- V2O3(SeO4)2 (space group #15), Co_V: r2SCAN with HSE06 band edges unpaired-spin count for q = +4 4, unpaired-spin count for q = +3 5, unpaired-spin count for q = +2 0.00, unpaired-spin count for q = +1 1, unpaired-spin count for q = 0 2, unpaired-spin count for q = -1 3